Simulation summary

decomposition of adsorbed CH$_{3}$CHCH$_{2}$ to adsorbed CH$_{3}$CCH$_{2}$ and adsorbed H on the nitrogen-terminated (10$\bar{1}$1) face of ε-TaN by r2SCAN+rVV10//rev-vdW-DF2 (remark: not checked against measurements) => Δ$_{r}$E for separately adsorbed species -0.63 eV
amorphous HfO$_{2}$ with 6.7 OH/nm², reaction [C4H9N]H* + HfCp(NMe2)3 → [C4H9N]Hf(C5H5)(NMe2)2* + HNMe2 (HfCp(NMe2)3 = (cyclopentadienyl)tris(dimethylamido)hafnium) at a full inhibitor layer of butylamine (bound by BuNH2 + OH* → C4H10N* + H2O; 4.2 per nm²), 1.19 nm² supercell by ωB97M-V//r2SCAN+rVV10 (remark: not checked against measurements; one patch of a glass that a learned potential made) => reaction energy from the separated reactants to the adsorbed products 0.97 eV, overall reaction energy, separated reactants to separated products 0.70 eV
amorphous Si3N4 with 4.3 NH2 and 4.3 NH per nm², reaction N-H* + Hf(MeCp)2Me(OMe) → N-Hf(MeCp)2(OMe)* + CH4 (Hf(MeCp)2Me(OMe) = methoxo(methyl)bis(methylcyclopentadienyl)hafnium), 1.16 nm² cell by rev-vdW-DF2//r2SCAN+rVV10 (remark: not checked against measurements; its edge-sharing tetrahedra may be unusually reactive; one patch of a glass that a learned potential made; the slab has a lower form) => reaction energy from the separated reactants to the adsorbed products -1.97 eV, overall reaction energy, separated reactants to separated products -1.82 eV, desorption energy E$_{des}$ of the gas-phase product 0.15 eV
decomposition of surface-bound CH$_{3}$C(CH$_{2}$)CH$_{3}$ to surface-bound CH$_{3}$CCH$_{3}$ and CH$_{2}$ on silicon-terminated tetragonal WSi$_{2}$(112) by r2SCAN+rVV10//rev-vdW-DF2 (remark: not checked against measurements; the surface itself rearranges) => Δ$_{r}$E for separately adsorbed species 0.27 eV
hydroxylated m-ZrO$_{2}$($\bar{1}$11) with 4.5 × 10¹⁴ bridging OH/cm², reaction [C5H13O2Si]* + HfCl4 → Cl* + [C5H13O2Si]HfCl3* at a full inhibitor layer of trimethoxy(propyl)silane (bound by Si(nPr)(OMe)3 + H* → SiC5H13O2* + CH4O; 2.3 per nm²), less one molecule per cell,, 1.33 nm² supercell by rev-vdW-DF2//r2SCAN+rVV10 (remark: not checked against measurements; other bonds change too) => reaction energy from the separated reactants to the adsorbed products -0.68 eV
surface reaction W(CO)$_{6}$(ads) + O(ads) → W(CO)$_{5}$(ads) + CO$_{2}$(ads) on W(110) by rev-vdW-DF2 (remark: this method puts whole depositions too far uphill) => Δ$_{r}$E for separately adsorbed species -4.31 eV
amorphous SiO$_{2}$ with 4.1 OH/nm², reaction O-H* + Ru(EtCp)(NC4H4) → O-Ru(NC4H4)* + EtCpH (Ru(EtCp)(NC4H4) = (ethylcyclopentadienyl)(pyrrolyl)ruthenium), 1.45 nm² supercell by HSE06-D3(BJ)//r2SCAN+rVV10 (remark: not checked against measurements; one patch of a glass that a learned potential made; the reference surface relaxed to a lower form; the slab has a lower form) => reaction energy from the separated reactants to the adsorbed products 0.28 eV, overall reaction energy, separated reactants to separated products 2.27 eV, net reaction energy with reactants and products at infinite separation and the surface annealed 1.75 eV, desorption energy E$_{des}$ of the gas-phase product 1.99 eV
clean Mo(110), reaction WCl4* → WCl3* + Cl* (further dissociation; following WCl5 → WCl4* + Cl*; the grafted W is bonded to four Mo of the surface), 1.12 nm² surface cell by r2SCAN+rVV10 (remark: not checked against measurements; other bonds change too) => reaction energy, E(products) − E(reactants) -0.44 eV
clean Ru(0001), reaction [C4H9S]* + MoO2Cl2 → Cl* + [C4H9S]MoO2Cl* at a full inhibitor layer of butanethiol (bound by BuSH → C4H9S* + ½ H2; 5.7 per nm²), 1.57 nm² supercell by rev-vdW-DF2//r2SCAN+rVV10 (remark: not checked against measurements) => reaction energy from the separated reactants to the adsorbed products -0.67 eV
decomposition of surface-bound Mo(OH) to Mo* and OH* on Si-terminated Mo$_{3}$Si (110) by r2SCAN+rVV10//rev-vdW-DF2 (remark: this method puts whole depositions too far uphill) => Δ$_{r}$E for separately adsorbed species 0.57 eV
AlH$_{3}$Cl(a) → AlH$_{3}$(a) + Cl(a) on Al$_{3}$Sc(111)-Al/Sc by optB88-vdW//rev-vdW-DF2 (remark: this method puts whole depositions too far uphill) => Δ$_{r}$E for separately adsorbed species -0.34 eV
breakup of surface-bound SiHI$_{3}$ into surface-bound SiI$_{3}$ and H fragments on (021)-oriented, Si-terminated C49 TiSi$_{2}$ (crystal axes chosen so that a < c < b) by optB88-vdW//rev-vdW-DF2 (remark: not checked against measurements; the surface itself rearranges; an adsorbate has partly split) => Δ$_{r}$E for separately adsorbed species -1.04 eV
surface reaction CHCHCO_ads → CCHCO_ads + H_ads on single-crystal Co(0001) by r2SCAN+rVV10//rev-vdW-DF2 (remark: not checked against measurements) => Δ$_{r}$E for separately adsorbed species 0.21 eV
reaction Ti(N(CH3)2)3(Cp)* + H* → Ti(N(CH3)2)3* + CpH* on N/Ti-terminated TiN(100) by r2SCAN+rVV10//rev-vdW-DF2 (remark: this method puts whole depositions too far uphill) => Δ$_{r}$E for separately adsorbed species -1.12 eV
the reaction CH2CCCH2CHC* + O* → CH2CCCHCHC* + OH* on Ir(211) by rev-vdW-DF2 (remark: not checked against measurements) => Δ$_{r}$E for separately adsorbed species -0.04 eV
Al(Me-amd)I2* → Al(Me-amd)I* + I* on the Al/Ni-terminated NiAl(110) surface, Me-amd: N,N'-dimethylacetamidinate by rev-vdW-DF2 (remark: this method puts whole depositions too far uphill) => Δ$_{r}$E for separately adsorbed species -0.36 eV
SiCH3(ads) → CH3(ads) + Si(ads) on Si-terminated TaSi2(10-12) by optB88-vdW//rev-vdW-DF2 (remark: not checked against measurements) => Δ$_{r}$E for separately adsorbed species 0.20 eV
surface reaction CH$_{3}$NCH(O)O_ads → CH$_{3}$NCHO_ads + O_ads on single-crystal Cu(111) by r2SCAN+rVV10//rev-vdW-DF2 (remark: not checked against measurements) => Δ$_{r}$E for separately adsorbed species -1.12 eV
CH$_{3}$CH$_{2}$CH$_{2}$CH$_{3}$* dissociation to CH$_{3}$CH$_{2}$CH$_{2}$CH$_{2}$* + H* over the Ru/Si-terminated CsCl-type RuSi(110) slab by rev-vdW-DF2 (remark: not checked against measurements) => Δ$_{r}$E for separately adsorbed species 0.52 eV
Cl-terminated Si$_{0.5}$Ge$_{0.5}$(100)-(2×1) surface with one Cl per dimer atom, etch step (*Si)2(*SiCl)GeCl + H(g) → (*Si)2GeHCl + *SiCl• (H• breaking the Ge-Si dimer bond, from the Ge side), one Ge at the site coordinated before the step to Cl at 2.16 Å and Si at 2.40, 2.41 and 2.46 Å, 1.22 nm² simulation cell by r2SCAN+rVV10 (remark: not checked against measurements; one random arrangement of the alloy) => reaction energy ΔE = E(product) − E(separated reactants), most favorable site found -1.15 eV
amorphous InGaZnO$_{4}$ with an OH coverage of 6.9 nm⁻², etch step *In + *OH + HF(g) + NH3(g) → *In-F + H2O(g) + NH3(g) (HF turning OH into H2O, with NH3 as the proton's relay, with its F going to In), 1.16 nm² surface cell by RPBE//r2SCAN+rVV10 (remark: not checked against measurements; one patch of a glass that a learned potential made; other bonds change too; the surface is metastable, as it has a lower form) => overall reaction energy, separated reactants to separated products -0.24 eV
surface reaction SiCH3* + H* → CH4* + Si* on the Si-terminated tetragonal MoSi2(112) surface by optB88-vdW//rev-vdW-DF2 (remark: not checked against measurements; the surface itself rearranges) => Δ$_{r}$E for separately adsorbed species 0.34 eV
dissociation of adsorbed cyclo[C(CH$_{2}$)CHCHCHCH] into cyclo[C(CH$_{2}$)CCHCHCH]* and H* on Pt(111) by optB88-vdW//rev-vdW-DF2 (remark: not checked against measurements) => Δ$_{r}$E for separately adsorbed species 0.95 eV
Ta$_{2}$O$_{5}$ in the amorphous state, reaction Ta-O + H2O → Ta-OH + H-O of one molecule with one Ta-O bond, mean from a sample of 3 typical bonds by r2SCAN on r2SCAN+rVV10 geometries (remark: the same calculation in r2SCAN+rVV10 missed its lab check on reaction energies; a learned potential made the glass; the search is unsure in glasses with a metal; at some sites the attacked bond doesn't fully break) => energy of the product minus that of the free molecule plus the empty glass 0.35 eV
the reaction AlF* → Al* + F* on Al/Ir-terminated IrAl(110) by rev-vdW-DF2 (remark: this method puts whole depositions too far uphill) => Δ$_{r}$E for separately adsorbed species 1.61 eV
hydroxylated rutile SnO$_{2}$(110) with 4.7 terminal and 4.7 bridging OH groups per nm², reaction O-H* + SnI4 → O-SnI3* + HI (first ligand exchange), 1.29 nm² surface cell by rev-vdW-DF2//r2SCAN+rVV10 (remark: not checked against measurements; other bonds change too; sensitive to the slab's thickness) => reaction energy ΔE, separated reactants → separated products 0.47 eV, ΔE$_{rxn}$ from the separated reactants to the adsorbed products, prior to desorption 0.62 eV
NH* → H* + N* on the Si-terminated PtSi(011) surface (b < a < c setting) by RPBE//rev-vdW-DF2 (remark: not checked against measurements; the surface itself rearranges) => Δ$_{r}$E for separately adsorbed species 0.60 eV
*AlHCl → *AlCl + *H on RuAl(100) (Al-terminated) by optB88-vdW//rev-vdW-DF2 (remark: this method puts whole depositions too far uphill) => Δ$_{r}$E for separately adsorbed species 0.57 eV
reaction Rh(EtCp)(cod)* → Rh(cod)* + (EtCp)* on Rh(211), cod: 1,5-cyclooctadiene by rev-vdW-DF2 (remark: this method puts whole depositions too far uphill) => Δ$_{r}$E for separately adsorbed species -1.69 eV
reaction Rh(CH$_{3}$NC(CH$_{3}$)NCH$_{2}$)* → Rh* + CH$_{3}$NC(CH$_{3}$)NCH$_{2}$* on Al/Rh-terminated RhAl(110) by RPBE//rev-vdW-DF2 (remark: this method puts whole depositions too far uphill) => Δ$_{r}$E for separately adsorbed species 0.00 eV
TiO$_{2}$ in the amorphous state, reaction Ti-O + H2 → Ti-H + H-O of one molecule with one Ti-O bond, for cleavage of one 1.87 Å bond selected for a low transition-state energy, where the attacked Ti has 5 O neighbors and the departing O has 3 Ti neighbors, with angles of 101° and 124° to the bond at that O by rev-vdW-DF2 on r2SCAN+rVV10 geometries (remark: the same calculation in r2SCAN+rVV10 missed its lab check on reaction energies; a learned potential made the glass; other bonds change too; the search is unsure in glasses with a metal; reducing the cations instead may be far more favourable; the attacked bond doesn't fully break) => energy of the product minus that of the free molecule plus the empty glass 0.84 eV
amorphous MoO$_{3}$, OH coverage 4.1 nm⁻² (native MoOx model), reaction Ru(tmm)(CO)3 → Ru(tmm)(CO)2* + CO (Ru(tmm)(CO)3 = tricarbonyl(trimethylenemethane)ruthenium) at a full inhibitor layer of 3-hexyne (bound by hexyne + H* → C6H11*; 2.7 per nm²), less one molecule per cell,, 1.46 nm² supercell by r2SCAN+rVV10 (remark: not checked against measurements; one patch of a glass that a learned potential made) => reaction energy from the separated reactants to the adsorbed products 0.99 eV, overall reaction energy, separated reactants to separated products 0.95 eV